Computed values

Compound & Symmetry & System & Theory & Result \\
\hline
ZrGa2Ge & Amm2 & (001) surface & the study of adsorption in BEEF-vdW (on RPBE's structures) & σ_BEEF-vdW(ΔE_ads(H)) 0.07 eV; BEEF-vdW uncertainty in the adsorption energy of OH 0.15 eV; standard deviation of E_ads(H) − E_ads(OH) over the BEEF-vdW ensemble 0.11 eV \\
Hf3GeN & Cmcm & (130) surface & the study of adsorption in BEEF-vdW (on RPBE's structures) & σ_BEEF-vdW(ΔE_ads(H)) 0.08 eV \\
Ta2FeNiGe2 & Pmn21 & (120) surface, slab: large & the study of adsorption in BEEF-vdW (on RPBE's structures) & σ_BEEF-vdW(ΔE_ads(H)) 0.06 eV \\
HfSiAs & Pnma & (101) surface & the study of adsorption in BEEF-vdW (on RPBE's structures) & σ_BEEF-vdW(ΔE_ads(H)) 0.11 eV \\
Nb7Pd4Pt12Au4 & C2/m & (001) surface & the study of adsorption in BEEF-vdW (on RPBE's structures) & σ_BEEF-vdW(ΔE_ads(H)) 0.11 eV \\
Ti2Cu2GeSi & Pmn21 & (120) surface, slab: large & the study of adsorption in BEEF-vdW (on RPBE's structures) & σ_BEEF-vdW(ΔE_ads(H)) 0.06 eV \\
CaRh4As2 & P42/mnm & (211) surface & the study of adsorption in BEEF-vdW (on RPBE's structures) & σ_BEEF-vdW(ΔE_ads(H)) 0.08 eV; σ_BEEF-vdW(ΔE_ads(S)) 0.11 eV; spread of the difference between the H* and S* binding energies across the BEEF-vdW ensemble 0.06 eV \\
TiCuGe & I4/mmm & (112) surface, slab: large & the study of adsorption in BEEF-vdW (on RPBE's structures) & σ_BEEF-vdW(ΔE_ads(H)) 0.07 eV \\
Cr5Se8 & C2/m & (100) surface, slab: large & the study of adsorption in BEEF-vdW (on RPBE's structures) & σ_BEEF-vdW(ΔE_ads(H)) 0.09 eV; BEEF-vdW uncertainty in the adsorption energy of OH 0.16 eV; standard deviation of E_ads(H) − E_ads(OH) over the BEEF-vdW ensemble 0.12 eV \\
B2 RuAl & Pm-3m & (110) surface & the study of adsorption in BEEF-vdW (on RPBE's structures) & σ_BEEF-vdW(ΔE_ads(H)) 0.07 eV \\